transition-state theory with Eckart tunneling on PW6B95-D3(BJ)//ωB97X-D3(BJ) gives the protolytic cleavage of a ligand from MoCl₄ by (CH₃)₂NNH₂ yielding Mo(CH₃N(CH₃)NH)Cl₃ and HCl in the gas phase (remark: the same calculation in ωB97M-V missed its lab check on rates; overstated, as the saddle lies below the reactants) a log10 of the rate constant in cm³ molecule⁻¹ s⁻¹ (100 °C, high-pressure limit) of -12.1, a log10 of the rate constant in cm³ molecule⁻¹ s⁻¹ (200 °C, high-pressure limit) of -12.7, a log10 of the rate constant in cm³ molecule⁻¹ s⁻¹ (300 °C, high-pressure limit) of -13.1 and a log10 of the rate constant in cm³ molecule⁻¹ s⁻¹ (400 °C, high-pressure limit) of -13.3.